additional O atom in a-Ta$_{4}$N, in one cell, at the highest saddle of the easiest endless path, with nearby atoms Ta 2.02, Ta 2.05, Ta 2.08, Ta 2.09 Å away, without zero-point energy / r2SCAN (remark: not checked against measurements; for H in metallic glasses such barriers are mostly above the measured ones; a learned potential made the glass) / E$_{a}$,perm (per atom, vs. triplet O$_{2}$ gas): -2.56 eV
Al(CH$_{3}$O) adsorbed on the Al-terminated Al$_{3}$Ta(110) surface / rev-vdW-DF2 / shortest aluminum-aluminum bond from adsorbate to surface: 2.48 Å / nearest-neighbour Al_ads–Ta_surf distance: 2.63 Å / nearest-neighbour O_ads–Al_surf distance: 1.97 Å / adsorbate C–H bond length: 1.10 Å / adsorbate Al–O bond length: 1.85 Å / adsorbate C–O bond length: 1.44 Å
gaseous VO2, name: vanadium dioxide / r2SCAN-D4//ωB97X-D3(BJ) (remark: not checked against measurements; the double hybrid and the other functionals disagree) / vertical IP: 8.90 eV
4H-SiC, Zn$_\text{C}$ center, hexagonal C position in the 4H lattice, charge q = +1, 3 unpaired e⁻, free-carrier scattering omitted, directional avg. / HSE06 (partly with r2SCAN force constants) + T-matrix and Boltzmann transport (remark: the same calculation in r2SCAN missed its lab check on dopants that give free carriers; the defect's scattering is probably a little low; leaves out scattering by the defect's spin or reorientation; from a small supercell, whose images affect the defect strongly) / defect concentration n$_{d}$ that lowers κ$_{L}$ by 10% at 300 K: 1.5e+18 cm⁻³ / defect concentration n$_{d}$ that lowers κ$_{L}$ by 50% at 300 K: 4.3e+19 cm⁻³
surface reaction NHN_ads → N$_{2}$_ads + H_ads on single-crystal Ir(211) / rev-vdW-DF2 (remark: not checked against measurements) / ΔE$_{rxn}$ (species adsorbed separately): -0.95 eV
the aqueous equilibrium [Ni(H2PO4)(H2O)5]⁺ ⇌ [Ni(HPO4)(H2O)5] + H⁺, ligand, in any protonation state: phosphate / r2SCAN-D4/SMD//B3LYP-D4 with no outer waters and a literature proton hydration energy (remark: the same calculation in ωB97M-V/SMD missed its lab check; the method's mean absolute error on like measurements is 4.0 log units) / −log K$_{a}$ at 25 °C: 3.9
gas-phase ion-pair formation e⁻ + AlMe2(OH2) → AlMe2⁻ + H2O⁺ + e⁻ / CCSD(T)//ωB97X-D3(BJ) (remark: not checked against measurements) / thermodynamic threshold (T = 0 K): 12.09 eV
fourth intermediate in the aqueous cleavage of the Si-N bond of Si(NH2)2F-NH2 (a cluster model of silicon nitride) by acid hydrolysis with H3O⁺, 3 further explicit waters, etchant at 1 mol/L, associative path; at this point: adduct / B3LYP-D4/C-PCM / interatomic distance r(Si-N) for the bond to the departing group: 1.943 Å / internuclear separation R(Si–O) of the new bond: 1.640 Å / angle θ between the newly formed bond and the bond to the leaving group (LG): 94 °
aqueous cleavage of the Si-O bond of Si(CH3)3-OSi(OH)3 (a cluster model of a silylated oxide or low-k film) by H2O2 (keeping its O-O bond), associative pathway, 3 additional explicit waters, etchant concentration 1 mol/L / PBE0-D3(BJ)/SMD//B3LYP-D4 (remark: this method missed its lab check) / Gibbs free energy of the reactant complex relative to the separated reactants at 25 °C: 13.9 kJ mol⁻¹ / Gibbs free energy of the intermediate (adduct) relative to the separated reactants at 25 °C: 138.1 kJ mol⁻¹ / G(product complex) − G(separated reactants) at 25 °C: 34.4 kJ mol⁻¹
initially clean monoclinic HfO$_{2}$($\bar{1}$11) with 0.8 × 10¹⁴ O atoms per cm² replaced, each by 2 Cl atoms, reaction O(surface) + Cl2(g) → 2 Cl(surface) + 1/2 O2(g), lateral cell area of 1.31 nm² / RPBE//r2SCAN+rVV10 (remark: not checked against measurements) / avg. reaction energy, zero to current coverage: -0.79 eV
a-GaZnO (Ga:Zn = 5:1), O atom (neighbours Ga at 1.82 Å (which has 4 O), Ga at 1.97 Å (6 O), Ga at 2.01 Å (4 O); 2.64 Å from the defect) at an O vacancy (charge +1; the missing O was bonded to 3 Ga; nearest metals Ga at 1.9 Å, Ga at 2.1 Å, Ga at 2.2 Å, Zn at 2.9 Å and Ga at 3.0 Å) / LAK on r2SCAN geometries (remark: a learned potential made the glass; it may ionize in a larger cell; this form is never the stable one in HSE06) / s-like net spin within the atom's PAW radius: 0.010 electrons / p-electron spin moment of the atom within its PAW sphere: 0.047 electrons
antipolar Pbca phase of HfO$_{2}$ with B substituted on 12.5% of the cation sites and 3.12% of the O sites vacant for charge compensation, 0 GPa, Hf$_{28}$B$_{4}$O$_{62}$ quasirandom supercell, single configuration / r2SCAN+rVV10 / crystal volume per cation-sublattice site: 32.84 Å^3